DFT results

crystal  space group  system  theory  remark  result  experiment
PtNiCu2  I4/mmm, no. 139  -  vdW-DF2  -  resistivity times mean free path, ρλ (along c) 12.39 10⁻¹⁶ Ω m²; energy relative to the P4/mmm structure 3.28 meV/atom  -
C15 LaRu2  -  -  GGA-PBEsol  without LO-TO splitting  top optical phonon 237 cm-1  -
SrPtCuZn  R3m, no. 160  +1.6% uniaxial strain parallel to [1-100]  r2SCAN meta-GGA  -  volume 21.6 Å³/atom  -
NiCo5  P2/m, no. 10  in the NiCu5 lattice  r2SCAN meta-GGA  -  mean distance to the nearest neighbour 2.503 Å; mean distance from the Co site to its 12 nearest neighbours 2.513 Å  -
Cu2Se  Pn-3m, no. 224  -  optB88-vdW  -  lowest optical phonon at the zone centre (negative if imaginary) -35.89 cm⁻¹  -
K2PbI4  C2/m, no. 12  -  r2SCAN meta-GGA  -  volume 44.3 Å³/atom  -
BaCaAg2As2  P-3m1, no. 164  +2% isotropic strain within the (11-20) plane  r2SCAN meta-GGA  -  volume 25.6 Å³/atom  -
Li3ClIBr  Cc  -  CAM-B3LYP  doubtful: it includes the strain energy of another functional's geometry  energy of mixing from Li3ClI2 and Li3ClBr2 in the Imm2 structure 4.474 meV/atom  -
Sr3ZnGe3Si2  P-62m, no. 189  -  PBEsol+D3(BJ)  -  volume 21.7 Å³/atom  -
MoGeSi  I4mm, no. 107  -  HISS  -  calculated band gap 0.00 eV  -
Au2LiZn4  R-3m, no. 166  -  PET-MAD-S 1.6 (machine-learned potential)  -  volume 16.1 Å³/atom  -
Mg2SiO4  P-3m1  +1.5% biaxial strain in the (0001) plane  PET-OMat-S (machine-learned potential)  -  mean lattice thermal conductivity at 300 K 4.787 W/(m K); lattice thermal conductivity across the c axis at 300 K 3.029 W/(m K); lattice thermal conductivity along the c axis at 300 K 8.302 W/(m K); mean lattice thermal conductivity at 300 K with a single isotope of each element 4.853 W/(m K)  unstrained Mg2SiO4 (forsterite, Pnma): thermal conductivity 5.12 W/(m K), thermal conductivity 5.1 W/(m K) (average value), thermal conductivity 3 W/(m K) (ceramic, approximate typical value)